DFT results

Within r2SCAN+U, monoclinic CuO4V (space group C2/c) (element: O, face: (0 1 1)) is found to have an energy of a vacancy of O in a face of -1.70 eV.

Within r2SCAN+rVV10, K4MgO3 (space group P-1) is found to have a formation energy of -1.7 eV per atom.